Simulation summary

At the r²SCAN-D4//ωB97X-D3(BJ) level, the reactant complex of the gas-phase ligand exchange MoO2I2 + Al(N(CH3)2)3 → MoO2(N(CH3)2)I + Al(N(CH3)2)2I (2S+1 = 1) (remark: not checked against measurements) shows a ΔH_298 with respect to the isolated reactants of -120.8 kJ mol⁻¹. According to ωB97M-V//ωB97X-D3(BJ), the gas-phase product complex Mo(N(CH$_3$)$_2$)Cl$_4$·Al(N(CH$_3$)$_2$)2Cl from the ligand exchange MoCl$_5$ + Al(N(CH$_3$)$_2$)3 (spin doublet) (remark: not checked against measurements) has a ΔH_298 with respect to the isolated reactants of -244.6 kJ mol⁻¹.